First-principles data

Calculations on Ru(i) in α-aluminum(III) oxide (charge 0, spin 1, about S6 symmetry, nucleus: Ru with 2 Al at 2.20 Å and 6 O at 2.22 Å, part of the defect and with the most spin) with PBEsol on HSE06 geometries (remark: not checked against measurements; the ground state is unsure) yield a ¹⁰¹Ru NQCC (eQV_zz/h) of 98.5 MHz. With HSE06, we obtain for Ru on Ge's site in rutile GeO2 [P42/mnm] (charge 0, spin 1, about D2h symmetry, nucleus: Ru with 6 O at 1.95 Å, part of the defect and with the most spin) (remark: not checked against measurements) a ¹⁰¹Ru NQCC (eQV_zz/h) of 223 MHz and an asymmetry parameter η of 0.05.